First-principles data

DFT-LDA run on Zr5Ti4Ir4 (I4/m), (110) surface, 22.4 Å film finished: density of states within about 0.2 eV of the Fermi level = 1.073 states/eV per atom
SOGGA run on Hf5 Pt1 Zn4 (P4/mmm, tetragonal) finished: density of states within about 0.2 eV of the Fermi level = 0.545 states/eV per atom
optB88-vdW run on C1 Hf2 N2 Zr1(010) surface (Immm, orthorhombic), 11.4 Å thick finished: density of states within about 0.2 eV of the Fermi level = 0.288 states/eV per atom
HSE06 hybrid DFT run on Pd1 Ta2(100) surface (P4/nmm, tetragonal), 8.2 Å thick finished: density of states within about 0.2 eV of the Fermi level = 0.619 states/eV per atom
r2SCAN+D3(BJ) run on Nb1 S4 W1 (Cm, monoclinic) finished: density of states within about 0.2 eV of the Fermi level = 0.408 states/eV per atom
SCAN+rVV10 run on Hf1 Mo2 Ta6 (C2/m, monoclinic) finished: density of states within about 0.2 eV of the Fermi level = 0.988 states/eV per atom
HSE06 hybrid DFT run on Ag4 In1(10-11) surface (R-3m, rhombohedral), 10.3 Å thick (remark: doubtful) finished: density of states within about 0.2 eV of the Fermi level = 0.239 states/eV per atom
AM05 run on La2 Rh1 Se1(11-20) surface (R-3m, rhombohedral), 6.2 Å thick finished: density of states within about 0.2 eV of the Fermi level = 0.939 states/eV per atom
r2SCAN meta-GGA run on Cu1 Pd8(110) surface (I4/mmm, tetragonal), 17.3 Å thick finished: density of states within about 0.2 eV of the Fermi level = 1.506 states/eV per atom
HSE06 hybrid DFT run on Au1 Ta1 W1(100) surface (P4/nmm, tetragonal), 4.9 Å thick finished: density of states within about 0.2 eV of the Fermi level = 0.299 states/eV per atom
DFT (PBEsol) run on Au4 Si1(001) surface (C222_1, orthorhombic), 7.8 Å thick finished: density of states within about 0.2 eV of the Fermi level = 0.359 states/eV per atom
HSEsol run on Cu2Al5 (I4/mmm), (110) surface, 9.9 Å film finished: density of states within about 0.2 eV of the Fermi level = 0.323 states/eV per atom
r2SCAN+SOC run on Au1 C1 Zr2(001) surface (Cmcm, orthorhombic), 4.7 Å thick finished: density of states within about 0.2 eV of the Fermi level = 0.635 states/eV per atom
MS-PBEl run on Sc3Ru2Ir, (10-10) film, about 8 Å thick ({211} on the underlying cubic axes) finished: density of states within about 0.2 eV of the Fermi level = 0.606 states/eV per atom
rev-vdW-DF2 run on Al1 Ir1 Ta1 Tc1(110) surface (F-43m, cubic), 6.5 Å thick finished: density of states within about 0.2 eV of the Fermi level = 0.775 states/eV per atom
HISS run on Ti2TaBi (P4/mmm), (110) surface, 4.9 Å film finished: density of states within about 0.2 eV of the Fermi level = 0.696 states/eV per atom